{"compound": "the gas-phase reaction GaCl(OiPr)2 → Ga(OiPr)2 + Cl", "method": "r2SCAN-D4//PBE0-D3(BJ)", "remark": "not checked against measurements", "bond dissociation enthalpy at 298 K [kJ/mol]": 412.8}
{"compound": "gas-phase reaction In(SiH3)Cl2 → InCl2 + SiH3", "method": "ωB97M-V//PBE0-D3(BJ)", "remark": "not checked against measurements", "bond dissociation enthalpy at 298 K [kJ/mol]": 262.4, "Gibbs energy of reaction at 298 K and 1 bar [kJ/mol]": 215, "Gibbs energy of reaction at 500 K and 1 bar [kJ/mol]": 181, "Gibbs energy of reaction at 700 K and 1 bar [kJ/mol]": 147}
{"compound": "gas-phase reaction Cu(hfac)2(OH2) → Cu(hfac)2 + H2O", "system": "hfac: hexafluoroacetylacetonato", "method": "ωB97M(2)//PBE0-D3(BJ)", "remark": "this method missed its lab check", "bond dissociation enthalpy at 298 K [kJ/mol]": 34.9}
{"compound": "gas-phase reaction B(tBu)Cl2 → BCl2 + tBu", "method": "CCSD(T)//PBE0-D3(BJ)", "remark": "not checked against measurements", "bond dissociation enthalpy at 298 K [kJ/mol]": 405.9}
{"compound": "gas-phase reaction SbH2F → SbH2 + F", "method": "ωB97M-V//PBE0-D3(BJ)", "bond dissociation enthalpy at 298 K [kJ/mol]": 422.2, "Gibbs energy of reaction at 298 K and 1 bar [kJ/mol]": 384, "Gibbs energy of reaction at 500 K and 1 bar [kJ/mol]": 359, "Gibbs energy of reaction at 700 K and 1 bar [kJ/mol]": 332}
{"compound": "gas-phase reaction BMe3(C2H4) → BMe3 + C2H4", "method": "r2SCAN-D4//PBE0-D3(BJ)", "remark": "this method missed its lab check; a ligand is only loosely held", "bond dissociation enthalpy at 298 K [kJ/mol]": 4.4}
{"compound": "gas-phase reaction VCl3(NHtBu) → VCl3 + NHtBu", "method": "ωB97M-V//PBE0-D3(BJ)", "remark": "not checked against measurements; unsure, as CCSD(T) disagrees", "bond dissociation enthalpy at 298 K [kJ/mol]": 265.1, "Gibbs energy of reaction at 298 K and 1 bar [kJ/mol]": 209, "Gibbs energy of reaction at 500 K and 1 bar [kJ/mol]": 169, "Gibbs energy of reaction at 700 K and 1 bar [kJ/mol]": 130}
{"compound": "gas-phase reaction Hf(NH2)(NMe2)3 → Hf(NH2)(NMe2)2 + NMe2", "method": "ωB97M-V//PBE0-D3(BJ)", "remark": "not checked against measurements", "bond dissociation enthalpy at 298 K [kJ/mol]": 390.1, "Gibbs energy of reaction at 298 K and 1 bar [kJ/mol]": 336, "Gibbs energy of reaction at 500 K and 1 bar [kJ/mol]": 298, "Gibbs energy of reaction at 700 K and 1 bar [kJ/mol]": 261}
{"compound": "gas-phase reaction SnF4(C2H4) → SnF4 + C2H4", "method": "CCSD(T)//PBE0-D3(BJ)", "remark": "not checked against measurements; a ligand is only loosely held", "bond dissociation enthalpy at 298 K [kJ/mol]": 28.5}
{"compound": "gas-phase reaction BiMe2I → BiMe2 + I", "method": "ωB97M(2)//PBE0-D3(BJ)", "remark": "not checked against measurements", "bond dissociation enthalpy at 298 K [kJ/mol]": 223.1}
{"compound": "gas-phase reaction WCl5(SH) → WCl5 + SH", "method": "r2SCAN-D4//PBE0-D3(BJ)", "remark": "not checked against measurements; spin-orbit coupling is treated only roughly", "bond dissociation enthalpy at 298 K [kJ/mol]": 161.9}
{"compound": "the gas-phase reaction BiH2Br → BiH2 + Br", "method": "PBE0-D3(BJ)", "remark": "not checked against measurements", "bond dissociation enthalpy at 298 K [kJ/mol]": 252.9, "reaction entropy at 298 K and 1 bar [J/(mol K)]": 118}
{"compound": "gas-phase reaction Fe(CO)4(OH2) → Fe(CO)4 + H2O", "method": "CCSD(T)//PBE0-D3(BJ)", "remark": "a ground state's spin is unsure; a large T1 diagnostic", "bond dissociation enthalpy at 298 K [kJ/mol]": 69.6}
{"compound": "gas-phase reaction GaCl2(NiPr2) → GaCl2 + NiPr2", "method": "ωB97M(2)//PBE0-D3(BJ)", "remark": "not checked against measurements", "bond dissociation enthalpy at 298 K [kJ/mol]": 317.8}
{"compound": "gas-phase reaction SbMe2(OEt) → SbMe2 + OEt", "method": "CCSD(T)//PBE0-D3(BJ)", "remark": "not checked against measurements", "bond dissociation enthalpy at 298 K [kJ/mol]": 297.1}
{"compound": "gas-phase reaction Cu(hfac)2(PH3) → Cu(hfac)2 + PH3", "system": "hfac: hexafluoroacetylacetonato", "method": "PBE0-D3(BJ)", "remark": "this method missed its lab check", "bond dissociation enthalpy at 298 K [kJ/mol]": 28.0, "reaction entropy at 298 K and 1 bar [J/(mol K)]": 109}